Calculated properties

Compound, Method, Remark, Dielectric constant κ (static)
amorphous Al58Hf21Nb21 oxide, DFT-r2SCAN, a learned potential made the glass, 13.572
a-IZO (In:Zn = 66:34), DFT-r2SCAN, a learned potential made the glass, 15.461
amorphous Hf-doped Al2O3 (15 cation % Hf), DFT-r2SCAN, a learned potential made the glass, 10.690
a-Si37.2Mg5.6O11.4N45.7, DFT-r2SCAN, a learned potential made the glass, 8.057
amorphous Si/Y-doped Al2O3 (16 cation % Si and 8 cation % Y), DFT-r2SCAN, a learned potential made the glass, 8.644
a-Ga-Al-W-Sn-O (cation ratio Ga:Al:W:Sn = 59:23:13:5), DFT-r2SCAN, a learned potential made the glass, 10.356
"amorphous germanium-tellurium-selenium (30 at.% Ge, 34 at.% Te and 36 at.% Se)", DFT-r2SCAN, a learned potential made the glass, 15.135
a-La22Hf8.5Zr6.2Si1.9O51.5N9.8, DFT-r2SCAN, a learned potential made the glass, 23.545
a-Li-Al-Si-O (cation ratio Li:Al:Si = 35:34:31), DFT-r2SCAN, a learned potential made the glass, 7.525
a-La23.5Zr17.7O35.3N23.5, DFT-r2SCAN, a learned potential made the glass, 29.005
a-ZTO (Sn:Zn = 55:45), DFT-r2SCAN, a learned potential made the glass, 15.260
a-Si31.6B8.9O25N34.5, DFT-r2SCAN, a learned potential made the glass, 5.797
a-Ta-Al-O (cation ratio Ta:Al = 73:27), DFT-r2SCAN, a learned potential made the glass, 14.040
a-Si-Y-O (cation ratio Si:Y = 65:35), DFT-r2SCAN, a learned potential made the glass, 8.597
amorphous Si63Mg21B16 oxynitride with 21% N, DFT-r2SCAN, a learned potential made the glass, 5.997
amorphous Al45Y37Si18 oxynitride with 31% N, DFT-r2SCAN, a learned potential made the glass, 12.065
amorphous Al63Zr27Hf10 oxide, DFT-r2SCAN, a learned potential made the glass, 13.801
a-Zr-La-Y-O (cation ratio Zr:La:Y = 47:28:25), DFT-r2SCAN, a learned potential made the glass, 23.180
"a-Si0.687C0.181N0.133:H (17 at.% H, 2.375 g/cc)", DFT-r2SCAN, a learned potential made the glass, 11.633
amorphous Ga40In32Zn28 oxide, DFT-r2SCAN, a learned potential made the glass, 13.417
a-(Sn0.72Ge0.28)O2, DFT-r2SCAN, a learned potential made the glass, 13.194
"amorphous germanium-arsenic-selenium (30 at.% Ge, 31 at.% As and 39 at.% Se)", DFT-r2SCAN, a learned potential made the glass, 12.948
a-Sn-Zn-Hf-O (cation ratio Sn:Zn:Hf = 66:27:7), DFT-r2SCAN, a learned potential made the glass, 16.490
a-Si29.5Al7La2.3O38N23.3, DFT-r2SCAN, a learned potential made the glass, 7.193
a-Hf-Zr-Al-O (cation ratio Hf:Zr:Al = 42:39:19), DFT-r2SCAN, a learned potential made the glass, 20.711
amorphous Al/Si-doped ZrO2 (18 cation % Al and 6 cation % Si), DFT-r2SCAN, a learned potential made the glass, 20.879
a-(Hf0.54Ti0.24Zr0.22)O2, DFT-r2SCAN, a learned potential made the glass, 22.780
"amorphous germanium-tellurium-selenium (23 at.% Ge, 38 at.% Te and 39 at.% Se)", DFT-r2SCAN, a learned potential made the glass, 13.681
amorphous Al67Si26B7 oxynitride with 48% N, DFT-r2SCAN, a learned potential made the glass, 8.798
a-(Hf0.82Si0.18)O2, DFT-r2SCAN, a learned potential made the glass, 15.423
a-Al14.6Zr13.9Hf10O44.9N16.6, DFT-r2SCAN, a learned potential made the glass, 20.591
amorphous La41Hf40Al19 oxide, DFT-r2SCAN, a learned potential made the glass, 19.843